zinc-blende ZnSe, In_Zn-V_Zn, charge state -1 by DFT (r2SCAN) (remark: such values missed their lab check, which had only other elements) → initial-state Se 3d core-level shift ΔE_B with respect to the perfect crystal for the atom at 1.4 Å from the defect centre -0.52 eV, initial-state Se 3d core-level binding-energy shift relative to the perfect crystal, averaged over 2 atoms 3.0 Å from the defect center -1.06 eV, initial-state Se 3d core-level binding-energy shift relative to the perfect crystal, averaged over 2 atoms 3.3 Å from the defect center 0.00 eV, initial-state Zn 2p core-level binding-energy shift relative to the perfect crystal, averaged over 2 atoms 3.4 Å from the defect center -0.36 eV, initial-state Se 3d core-level shift ΔE_B with respect to the perfect crystal for the atom at 4.0 Å from the defect centre -1.11 eV, initial-state Zn 2p core-level binding-energy shift relative to the perfect crystal, averaged over 2 atoms 4.4 Å from the defect center -0.52 eV